{"formula": "rhombohedral Hg3 Mg2 O1 Te4", "sg": "R3m", "xc": "vdW-DF-cx", "remark": "doubtful: it includes the strain energy of another functional's geometry", "ΔHf [eV per atom]": -0.3}
{"formula": "orthorhombic Al5 As6 Ga1", "sg": "C222", "case": "using the GaAl5P6 cell parameters", "xc": "HSE06 hybrid DFT", "theoretical minimum direct band gap [eV]": 1.921}
{"formula": "tetragonal Cd4 S1 Se2 Te1", "sg": "P4mm", "xc": "DFT (PBEsol)", "atomic volume [Å^3/atom]": 23}
{"formula": "monoclinic As2 Bi2 Cd1 Hg1", "sg": "Pm", "xc": "optB86b-vdW", "density of states within about 0.2 eV of the Fermi energy [states/eV per atom]": 0.360}
{"formula": "orthorhombic Bi1 In1 O4", "sg": "Cmmm", "case": "(001) plane strained biaxially by +1.5%", "xc": "HSE06 hybrid DFT", "theoretical bandgap energy [eV]": 0.9}
{"formula": "Li2SnGeSe3S", "sg": "Cm", "case": "+0.8% biaxial strain in the (100) plane", "xc": "r2SCAN meta-GGA", "unit-cell parameter a [Å]": 8.475, "cell length b [Å]": 9.696, "lattice parameter c [Å]": 6.144, "volumetric mass density [g/cc]": 4.034, "average distance from each atom to its closest neighbor [Å]": 2.409, "d_min(Ge–first shell) [Å]": 2.253}
{"formula": "orthorhombic rubidium lead bromide (RbPbBr3)", "sg": "Pnma", "xc": "r2SCAN+rVV10", "remark": "doubtful: it includes the strain energy of another functional's geometry", "ΔHf [eV per atom]": -1.7}
{"formula": "tetragonal Hf1 La1 Rh2", "sg": "P4/mmm", "xc": "PET-OMat-S (machine-learned potential)", "Voigt–Reuss–Hill shear modulus [GPa]": 29.56, "Young's modulus (Voigt–Reuss–Hill average) [GPa]": 81.85, "elastic stiffness constant C11 [GPa]": 171.5, "elastic stiffness constant C12 [GPa]": 93.47, "elastic stiffness constant C13 [GPa]": 83.09, "elastic stiffness constant C33 [GPa]": 200.5}
{"formula": "monoclinic Hg4 Pb1 S3 Se2", "sg": "C2/m", "xc": "PET-MAD-S 1.6 (machine-learned potential)", "lowest q = 0 optical phonon frequency ν_opt (minus sign if imaginary) [cm^-1]": -140.6}
{"formula": "rhombohedral Lu2 Se1 Si1", "sg": "R-3m", "xc": "r2SCAN meta-GGA", "remark": "doubtful", "ρ0λ along c [10⁻¹⁶ Ω m²]": 62.70}
{"formula": "orthorhombic Cu2 Na1 P1 S2 Se2", "sg": "Fmm2", "xc": "r2SCAN meta-GGA", "remark": "doubtful", "hole effective mass (harmonic mean over directions) [mₑ]": 0.691}
{"formula": "trigonal Ge1 In1 O3", "sg": "P-31m", "xc": "r2SCAN+D3(BJ)", "theoretical minimum direct band gap [eV]": 2.302}
{"formula": "triclinic Bi1 Br3 Cl3 Li2 Rb1", "sg": "P1", "case": "(100) plane strained biaxially by -1%", "xc": "r2SCAN meta-GGA", "static k value": 10}
{"formula": "cubic Al1 Sc1 Zn4", "sg": "F-43m", "xc": "SCAN", "remark": "doubtful: it includes the strain energy of another functional's geometry", "ΔHf [eV per atom]": -0.2}
{"formula": "cubic F8 Hg3 Sr1", "sg": "Pm-3m", "xc": "DFT (PBEsol)", "incompressibility [GPa]": 94}
{"formula": "RbK3SeSO6", "sg": "P3m1", "xc": "HSE06+BSE", "lowest direct exciton binding energy [eV]": 1.971, "E_opt (first bright exciton) [eV]": 4.191, "n(589 nm) with excitonic effects": 1.733}
{"formula": "Sr2NiCuSb2", "sg": "P-6m2", "xc": "SevenNet-l3i5 (machine-learned potential)", "lowest q = 0 optical phonon frequency ν_opt (minus sign if imaginary) [cm^-1]": 45.41}
{"formula": "monoclinic Ag1 S4 Sn2 Y1", "sg": "P2/m", "case": "ε_[001] = +1%, uniaxial", "xc": "HSE06 hybrid DFT", "theoretical minimum direct band gap [eV]": 1.376}
{"formula": "rhombohedral Mg2 S1 Te1", "sg": "R3m", "xc": "MACE-MPA-0 (machine-learned potential)", "lowest q = 0 optical phonon frequency ν_opt (minus sign if imaginary) [cm^-1]": 30.35}
{"formula": "tetragonal La1 Mg1", "sg": "P4/nmm", "expt.": "La1 Mg1 (ζ): formation enthalpy -18 kJ/mol, or -0.0933 eV/atom", "xc": "DFT (PBEsol)", "ΔHf [eV per atom]": 0.0}
{"formula": "orthorhombic C3 Hf1 Ta1 V1", "sg": "Imm2", "xc": "HSE06 hybrid DFT", "atomic volume [Å^3/atom]": 11}
{"formula": "orthorhombic Cd1 Cu2 Ge1 S2 Te2", "sg": "Fmm2", "xc": "PET-OMat-S (machine-learned potential)", "elastic-constant Debye temperature TD [K]": 229.8}
{"formula": "orthorhombic silver aluminum telluride (AgAlTe2)", "sg": "Pmn21", "case": "(100) plane strained biaxially by +1.6%", "xc": "r2SCAN meta-GGA", "lowest q = 0 optical phonon frequency ν_opt (minus sign if imaginary) [cm^-1]": 23.25}
{"formula": "hexagonal Al1 Zn3", "sg": "P-6m2", "xc": "DFT (PBEsol)", "atomic volume [Å^3/atom]": 15}